First-principles data

Crystal  Symmetry  Functional  Result
Mn4AlSnC2  P-6m2, no. 187  r2SCAN meta-GGA  zz component of the Al electric-field-gradient tensor in its principal axis system -2.80 ×10²¹ V/m²; aluminum electric field gradient (EFG) asymmetry parameter 0.00; magnitude of the Al quadrupole coupling constant 9.92 MHz; position of the highest-frequency peak in the aluminum NQR spectrum 2.98 MHz; zz component of the Sn electric-field-gradient tensor in its principal axis system -14.9 ×10²¹ V/m²; tin electric field gradient (EFG) asymmetry parameter 0.00
FrHfCl14  P1, no. 1  r2SCAN+rVV10  zz component of the Fr electric-field-gradient tensor in its principal axis system -8.36 ×10²¹ V/m²; francium electric field gradient (EFG) asymmetry parameter 0.39; zz component of the Hf electric-field-gradient tensor in its principal axis system -4.44 ×10²¹ V/m²; hafnium electric field gradient (EFG) asymmetry parameter 0.60; magnitude of the Hf quadrupole coupling constant 362 MHz; position of the highest-frequency peak in the hafnium NQR spectrum 74.6 MHz